Calculated properties

compound	symmetry	case	method	remark	result
gas-phase dissociation IrCp(CO) → Ir(CO) + Cp	-	-	CCSD(T)//ωB97X-D3(BJ)	not checked against measurements; a ground state's spin is unsure	bond dissociation energy at 0 K 3.19 eV
SiO2 on InGaZnO4 (both amorphous)	-	In atom (bonded to 5 O at 1.98 to 2.42 Å; 4.8 Å from the defect's centre; 0.6 Å into the amorphous SiO2 from the interface) at an O vacancy with added S (charge +6; 2.8 Å into the amorphous InGaZnO4 from the interface) in a stack	DFT-HSE06	one small model of the interface; includes a wider rearrangement of the stack; an unsure alignment; atoms move off their sites; the passivant doesn't stay bonded at the defect	intrinsic-atomic-orbital (IAO) charge of In (ground state) 1.36 e
OH⁻ attack on an AlCl2(H2O)-AsH2 cluster representing AlAs with Al–As bond rupture in aqueous medium	-	3 extra explicit H2O, [etchant] = 1 M, hydrolysis pathway	ωB97M-V/C-PCM//B3LYP-D4	this method missed its lab check; in ωB97M-V/SMD it lies below a neighboring minimum, so is no barrier from that side; includes the metal's uptake of water; the metal may hold too few waters	Gibbs energy of the second transition state relative to the separated reactants (H transfer, 25 °C) -95.7 kJ/mol
magnesia	-	Na–vacancy defect pair (NaMg–VMg), charge state +1, spin S = 2, roughly C2v local symmetry	r2SCAN on HSE06 geometries	-	net spin on all the Mg atoms -0.07 electrons; net spin on all the Na atoms 0.00 electrons; net spin on all the O atoms 4.08 electrons
non-crystalline GeO2	-	reaction Ge-O + NH3 → Ge-NH2 + H-O of one molecule with one Ge-O bond, one bond chosen as representative, 1.77 Å long, coordination 4 O at the attacked Ge and 2 Ge at the leaving O, angle at that O 113°	transition-state theory on r2SCAN+rVV10	not checked against measurements; a learned potential made the glass; other bonds change too; includes the molecule's move from another atom, where it may react more easily; the attacked bond doesn't fully break; no tunnelling or back reaction	log10 of the prefactor in s⁻¹ (including the zero-point term, 25 °C) 13.6; log10 of the rate constant in s⁻¹ (once the molecule is beside the bond, 400 °C) -2.9; log10 of the prefactor in s⁻¹ (including the zero-point term, 400 °C) 12.9; log10 of the rate constant in s⁻¹ (once the molecule is beside the bond, 900 °C) 3.6; log10 of the prefactor in s⁻¹ (including the zero-point term, 900 °C) 12.7
amorphous mixed oxide of indium, gallium and zinc in the atomic proportions 3:1:2	-	In atom (bonded to 5 O; to 6 O without the defect; 2.45 Å from the defect) at an O vacancy (charge 0; the missing O was bonded to 3 In and 1 Ga; nearest metals In at 1.5 Å, Ga at 1.8 Å, In at 2.3 Å, In at 2.4 Å and Zn at 3.0 Å)	HSE06 on r2SCAN geometries	such values missed their lab check, which had only other elements; a learned potential made the glass; it may ionize in a larger cell	quadrupole coupling C_Q of ¹¹⁵In -133 MHz
HfZrO4	Pc	N on O's site, on the O site with 2 Hf + 1 Zr neighbours at a mean 2.11 Å, net spin 0 μB at charge +1 and 1 μB at charge 0	DD-r2SCAN	a lower electronic state was found; one charge is never the lowest (negative U); one vibration describes it poorly; from an extrapolated curve; such barriers missed their lab check, and real ones can be far lower	classical capture barrier from the configuration-coordinate curves (electron capture at charge +1) 0.01 eV
[Mg(C6H4O2)(OH)(H2O)2]⁻ in aqueous solution	-	trigonal bipyramidal, singlet, ligand bound by 2 phenolic O; ligand, in any protonation state: catecholate	ωB97M-V/SMD//B3LYP-D4 with no outer waters	-	lowest Wiberg bond order from Mg to the ligand's phenolic O 0.12; highest Wiberg bond order from Mg to the ligand's phenolic O 0.13; Wiberg bond order from Mg to hydroxide 0.16; lowest Wiberg bond order from Mg to water 0.08; highest Wiberg bond order from Mg to water 0.09